Calculated properties

formula & symmetry & case & functional & remark & result \\
\hline
WC-type RuB & - & biaxially strained by +3.6% in the (11-20) plane & PBEsol & - & electronic density of states near the Fermi level (within about 0.2 eV) 0.290 states/eV per atom; average v_F 6.274 10⁵ m/s; strain energy per atom 54.12 meV per atom; avg. in-plane stress (+ = tension) 23.03 GPa \\
ZrGe2S5Te & Cm & - & HSE06 & doubtful: it includes the strain energy of another functional's geometry & ΔH_f -0.59 eV atom⁻¹ \\